Formula, Space group, Case, Functional, Magnetic moment [Bohr magnetons per atom], experiment
(001) Fe₂Co₃Pt₄ surface, #12, 15.0 Å thick layer, LDA, 1.39, -
NpCl3, P63/m, -, r2SCAN, 1.00, -
(112̄0) RuCo₂Ag surface, #156, 5.3 Å thick layer, LDA, 0.91, -
PtNi₃, #12, -, PBEsol, 0.56, Ni0.75Pt0.25 (alloy): saturation moment per atom = 0.44 μB